compound & symmetry & system & method & remark & result \\
\hline
monoclinic ZrO2 & P21/c & Sb on Zr's site, charge 0, spin 1/2, about C1 symmetry, nucleus: O with 3 Zr at 2.16 to 2.28 Å and 1 Sb at 2.23 Å, 2.23 Å from the atom with the most spin & hybrid DFT (HSE06) & this charge is never the stable one & PAW-sphere p spin population of the atom 0.071 electrons \\
baddeleyite-type hafnium dioxide & - & phosphorus-on-hafnium substitution, net magnetization 0 μB (q = +1), 1 μB (q = 0), metastable geometry for q = +1 & HISS & one charge is never the lowest (negative U); the host also self-traps holes; such values missed their lab check & vertical emission energy for radiative capture of a hole by the defect in charge state 0 0.65 eV \\
bare AlN(10-10) & - & Al atom (bonded to 3 C, and to N of the surface) of intact adsorbed AlMe3, coverage 1.08 per nm² & PBEsol ΔSCF on r2SCAN+rVV10 geometries & its lab check passed, but had no case like this; at best metastable, as a reacted form is lower & Al 2p3/2 binding energy shift relative to the substrate peak 0.24 eV \\
Ti(N(CH3)2)Cp(NH) adsorbed on N/Ti-terminated TiN(100) & - & - & r2SCAN+rVV10//rev-vdW-DF2 & the same calculation in rev-vdW-DF2 missed its lab check & formation energy taking Ti(s), CH$_{4}$(g), NH$_{3}$(g) and H$_{2}$(g) as the reference states 4.03 eV \\
fluorinated β-Ga2O3(010), with 11.6 F per nm² & - & reaction Ga(dmae)* + 2 F* → Ga vacancy + GaF2(dmae)(g) (dmae = 2-dimethylaminoethoxide) at a top Ga atom (originally bonded to 3 F and 2 O), 1.37 nm² cell & HSE06-D3(BJ)//r2SCAN+rVV10 & not checked against measurements; the surface is metastable, as it has a lower form & desorption energy of the etching product 4.95 eV \\
4H-carborundum & P6$_{3}$mc & boron-on-silicon substitution adjacent to the carbon vacancy, minimum-energy configuration at every charge state & DFT (r2SCAN) & not checked against measurements & relaxation volume in charge state +1 with the Fermi level at the valence band maximum -6.3 Å^3; relaxation volume for q = +1, E$_{F}$ at the CBM -5.9 Å^3; change in formation energy per unit tensile biaxial strain in the (001) plane for charge state +1 with the Fermi level at the valence band maximum 269 meV/%; dE_f/dε (uniaxial stress ∥ [100], tensile ε > 0, q = +1, E$_{F}$ = E$_{VBM}$) 107 meV/% \\
reaction ScF$_{2}$⁺(g) → ScF(g) + F⁺(g) & - & - & ωB97M-V//ωB97X-D3(BJ) & not checked against measurements; spin-contaminated & ΔE$_{diss}$(0 K) 16.82 eV \\
Si-terminated tetragonal WSi$_{2}$(112) with As substituted for one first-layer Si atom & - & - & rev-vdW-DF2 & - & height h of As above the top atoms of the bare surface 0.33 Å; As offset from the lattice site 0.44 Å; nearest As–Si separation 2.52 Å; nearest As–W separation 2.72 Å; q$_{Bader}$(As) -0.26 e; maximum host-atom displacement Δr$_{max}$ 0.26 Å \\
rhodium aluminide (RhAl) & Pm$\bar{3}$m & N bound to the Al vacancy, 4 Al and 1 Rh around N, with one Rh hop giving V_Rh + Rh_Al & RPBE on rescaled r2SCAN geometries & not checked against measurements & interstitial N–vacancy binding energy without zero-point correction (positive = attractive) 0.13 eV; zero-point-corrected vacancy binding energy E$_{bind}$ of interstitial N (ZPE from r2SCAN, positive when binding is favorable) 0.13 eV \\
Ta2C & P-3m1 & dissolved Ag, rich limits set by the pure elements or spontaneous vacancies, ignoring other compounds & optB86b-vdW on r2SCAN geometries & the same calculation in r2SCAN missed its lab check & activation energy for Ta-vacancy-mediated diffusion at equilibrium under Ta-rich conditions, referenced to the most stable site 7.62 eV; equilibrium activation energy Q for diffusion via Ta vacancies in the C-rich limit, measured from its lowest-energy site 6.63 eV \\
HF on the (0001) surface of ruthenium precovered with 3.9 CO species per nm² & - & 1.02 nm² surface supercell & RPBE//rev-vdW-DF2 & the same calculation in rev-vdW-DF2 missed its lab check on clean surfaces; it binds differently on the clean surface & adsorption energy difference from the bare surface (positive if weaker) 0.09 eV \\
amorphous multicomponent oxide with In, Ga and Zn cations in a mole ratio of 1:1:2 & - & In atom (neighbours O at 2.11, 2.15, 2.17, 2.20, 2.32 and 2.32 Å; nearest metal Zn at 3.11 Å), quenched sample no. 4, free of defects & HSE06 ΔSCF on r2SCAN geometries & not checked against measurements; a learned potential made the glass & In 3d BE shift vs. mean In BE of the defect-free film -0.02 eV \\
bare W(110) & - & reaction Hf(NMe2)4 → Hf(NMe2)3* + NMe2* (Hf(NMe2)4 = tetrakis(dimethylamido)hafnium) at a full inhibitor layer of ethanol (bound by EtOH → C2H5O* + ½ H2; 6.7 per nm²), 1.48 nm² cell & r2SCAN+rVV10 & not checked against measurements; a higher saddle may lie on the way; the inhibitors move aside, over an unknown barrier & transition-state energy referenced to the reactants at infinite separation 3.13 eV; ΔE‡ (from the adsorbed state) 3.86 eV; transition-state energy difference between the inhibited and uninhibited surfaces (inhibited − uninhibited, each at its best site) 6.71 eV \\
the reaction HCOOH* → COOH* + H* on Mo(321) & - & - & harmonic transition-state theory on r2SCAN+rVV10//rev-vdW-DF2 & the same calculation in rev-vdW-DF2 missed its lab check on barriers & log10 of the forward rate constant in s⁻¹ at 200 °C 10.9; log10 of the forward rate constant in s⁻¹ at 300 °C 11.2; log10 of the forward rate constant in s⁻¹ at 400 °C 11.5; log10 of the reverse rate constant in s⁻¹ at 300 °C, per site at unit coverages 4.1; log10 of the reactive sticking probability at 300 °C 0.0 \\
the reaction CH3NCCH2* + O* → CH2CNCH2* + OH* on Cu(111) & - & - & harmonic transition-state theory on RPBE//rev-vdW-DF2 & - & log₁₀(k$_{1}$/s⁻¹), forward step, per site with θ = 1 for each adsorbed reactant, T = 200 °C 6.5; log₁₀(k$_{1}$/s⁻¹), forward step, per site with θ = 1 for each adsorbed reactant, T = 300 °C 7.6; log₁₀(k$_{1}$/s⁻¹), forward step, per site with θ = 1 for each adsorbed reactant, T = 400 °C 8.3; log10 of the reverse rate constant in s⁻¹ at 300 °C, per site at unit coverages 4.9 \\
amorphous InGaZnO4 & - & O atom (bonded to 3 In and 1 Zn; 3.55 Å from the defect) at interstitial H (charge -1; as a hydroxyl; nearest metals Zn at 2.4 Å, In at 2.6 Å, In at 2.6 Å, Zn at 2.8 Å and In at 3.2 Å) & DFT (r2SCAN) & not checked against measurements; a learned potential made the glass; it may ionize in a larger cell; metals trap two of the electrons, and in HSE06 such forms are almost never as stable as charge +1; includes a lasting rearrangement of the glass; without the cell's charged background, about 0.2 eV higher per unit of positive charge; with the core hole its sign may differ & O 1s binding energy shift in the initial-state approximation, relative to the O mean in the pristine film 0.13 eV; O 1s BE shift (initial state only, same atom, defective minus pristine) 0.02 eV \\
Si dangling bond back-bonded to two Si and one O near the interface of the HfO$_{2}$/SiO$_{2}$/Si(001) stack & - & 0.6 Å into the Si from interface 1, the upper (001) face of Si against SiO2, total charge 0, reaction: Si-H + NH3 → Si-NH2 + H2 & HISS & one path at one site in one model; not checked against measurements & ΔE$_{IS}$ relative to a lone neutral passivated DB and NH$_{3}$ gas 0.52 eV; E$_{TS}$ − [E(neutral passivated site) + E(NH$_{3}$, gas)] 2.24 eV; energy of the final state with respect to the neutral passivated site alone and a free NH$_{3}$ molecule 0.53 eV \\
amorphous multicomponent oxide with In, Ga and Zn cations in a mole ratio of 2:1:1 & - & O atom (bonded to 3 In and 1 Zn; 3.36 Å from the defect) at an O vacancy holding one H (charge +1; as H on metal; the missing O was bonded to 2 In and 2 Zn; nearest metals Zn at 1.8 Å, Zn at 2.0 Å, In at 2.3 Å, In at 2.6 Å and Ga at 3.4 Å) & HSE06 on r2SCAN geometries & such values missed their lab check; a learned potential made the glass & electric quadrupole coupling constant C_Q of the O-17 nucleus 3.97 MHz \\
hydroxylated α-cristobalite SiO$_{2}$(101) with 4.9 single silanols per nm² & - & reaction O-Ru(EtCp)* + O3 → O-Ru(EtCpO3)* (oxidant's insertion; following O-H* + Ru(EtCp)(dmpd) → O-Ru(EtCp)* + Hdmpd; the grafted Ru is bonded to one O and one OH of the surface; dmpd = 2,4-dimethylpentadienyl), surface cell area 1.63 nm² & rev-vdW-DF2//r2SCAN+rVV10 & not checked against measurements; a spin crossing wasn't calculated; its electronic state is in doubt; one determinant describes ozone poorly & apparent barrier referenced to separated reactants -0.21 eV; reverse barrier 0.62 eV \\
abstraction SiH$_{4}$(g) + H(g) → SiH$_{3}$(g) + H$_{2}$(g) & - & - & transition-state theory with Eckart tunneling on r2SCAN-D4//ωB97X-D3(BJ) & - & log10 k$_{HPL}$ at 100 °C (k in cm³/molecule/s) -9.0; log10 k$_{HPL}$ at 200 °C (k in cm³/molecule/s) -9.1; log10 k$_{HPL}$ at 300 °C (k in cm³/molecule/s) -9.2; log10 k$_{HPL}$ at 400 °C (k in cm³/molecule/s) -9.2 \\
gallium(III) nitride (GaN) & - & gallium vacancy adjacent to fluorine at an interstitial site, charge +1, spin 3/2, about C3v symmetry, nucleus: Ga with 4 N at 1.92 to 1.94 Å, 1.92 Å from the atom with the most spin, mean of 6 alike & PBEsol on HSE06 geometries & a state with opposed spins is lower; the ground state is unsure & C$_{Q}$(⁶⁹Ga) 9.21 MHz; site spin magnetisation (Voronoi-cell integration) -0.002 electrons \\
the gas-phase ion-pair formation e⁻ + HfCl2(NH2)2 → HfCl(NH2)2⁺ + Cl⁻ + e⁻ & - & - & CCSD(T)//ωB97X-D3(BJ) & not checked against measurements & thermodynamic threshold energy at 0 K 8.30 eV \\
zinc blende ZnO with Ca on 4.17% of the cation sites & - & stress-free, one quasi-random Zn46Ca2O48 cell & DFT (r2SCAN) & the same calculation in HSE06 missed its lab check & theoretical band gap (counting any defect levels) 1.3 eV \\
gas-phase reaction Co(MeCp)2 → Co(MeCp) + MeCp & - & - & CCSD(T)//PBE0-D3(BJ) & not checked against measurements; a ground state's spin is unsure; a large T1 diagnostic; the program warned about an electronic state & reaction enthalpy for bond cleavage at 298 K 437.0 kJ/mol \\
wurtzite BeO & P63mc & B on Be's site, charge +1, no free-carrier scattering, 1e20 defects/cm³, averaged over directions & r2SCAN + T-matrix and Boltzmann transport & this method missed its lab check on dopants that give free carriers; the defect's scattering is probably a little low & 300 K lattice thermal conductivity with phonon MFPs boundary-limited to 20 nm 48.4 W/mK; 300 K lattice thermal conductivity with phonon MFPs boundary-limited to 100 nm 118 W/mK; 300 K lattice thermal conductivity with phonon MFPs boundary-limited to 1000 nm 205 W/mK \\
Si–N bond cleavage in SiH(NH$_{2}$)$_{2}$-NHSiH$_{3}$ (a cluster model of H-rich nitride or polysilazane) by HF$_{2}$⁻ in aqueous solution & - & 3 additional explicit water molecules, 1 M etchant, associative mechanism & PBE0-D3(BJ)/SMD//B3LYP-D4 & this method missed its lab check & ΔG(separated reactants → adduct IM3) at 25 °C 23.5 kJ/mol; ΔG(TS4) vs. separated reactants (Si–N cleavage, 25 °C) 34.9 kJ/mol; relative free energy of the product complex (PC) at 25 °C, with the sum of the isolated reactants set to zero -42.9 kJ/mol \\
one Br atom on free-standing graphene with a single C vacancy & - & - & transition-state theory on r2SCAN+rVV10 & not checked against measurements; the atom probably desorbs more easily than it passes; rough, by a factor of ten or more; no tunnelling & decadic logarithm of the rate coefficient in s⁻¹ for surmounting the through-sheet barrier from the landing site at 25 °C -80.2; log10 of the prefactor for crossing the barrier through the sheet in s⁻¹ (from where it lands, 25 °C) 11.6; decadic logarithm of the rate coefficient in s⁻¹ for surmounting the through-sheet barrier from the landing site at 400 °C -29.0; log10 of the prefactor for crossing the barrier through the sheet in s⁻¹ (from where it lands, 400 °C) 11.7 \\
a-WO$_{3}$ with 4.1 OH/nm² (W native oxide model) & - & HfCl4 adsorbed on a full inhibitor layer of (dimethylamino)trimethylsilane (bound by SiMe3(NMe2) + H* → SiC3H9* + C2H7N; 2.7 per nm²), less one molecule per cell,, 1.46 nm² surface unit cell & optB88-vdW//r2SCAN+rVV10 & not checked against measurements; one patch of a glass that a learned potential made & molecular adsorption energy, E(surface + molecule) − E(surface) − E(molecule) -1.21 eV \\
the gas-phase reaction PH2(NEt2) → PH2(NHEt) + C2H4 & - & - & ωB97M(2)//PBE0-D3(BJ) & not checked against measurements & reaction enthalpy ΔH$_{r}$ at T = 298 K 75.2 kJ/mol \\
gaseous Se(SH)⁺ & - & triplet, cation of: (sulfanyl)selenium & ωB97M-V//ωB97X-D3(BJ) & the singlet is spin-contaminated, so the true gap may differ much; a ground state's spin is unsure & electronic energy difference (singlet minus triplet) -0.02 eV \\
a-GaZnO (Ga:Zn = 5:1) & - & Ga atom (bonded to 4 O; 3.33 Å from the defect) at interstitial H (charge -1; as H on metal; nearest metals Ga at 1.6 Å, Ga at 2.1 Å, Ga at 3.0 Å, Ga at 3.1 Å and Zn at 3.3 Å) & DFT (r2SCAN) & not checked against measurements; a learned potential made the glass; usually not the lowest form at this charge; includes a lasting rearrangement of the glass; without the cell's charged background, about 0.2 eV higher per unit of positive charge; with the core hole its sign may differ & Ga 1s binding energy shift in the initial-state approximation, relative to the Ga mean in the pristine film 0.11 eV; Ga 1s BE shift (initial state only, same atom, defective minus pristine) 0.01 eV \\
amorphous multicomponent oxide with In, Ga and Zn cations in a mole ratio of 5:1:3 & - & Ga atom (bonded to 4 O; 2.36 Å from the defect) at interstitial H (charge -1; as a hydroxyl; nearest metals Ga at 2.4 Å, Ga at 2.5 Å, In at 2.6 Å, Zn at 3.0 Å and In at 3.1 Å) & HSE06 on r2SCAN geometries & such values missed their lab check; a learned potential made the glass; it may ionize in a larger cell; metals trap two of the electrons, and in HSE06 such forms are almost never as stable as charge +1; includes a lasting rearrangement of the glass & nuclear quadrupole coupling constant C_Q of ⁷¹Ga 19.7 MHz \\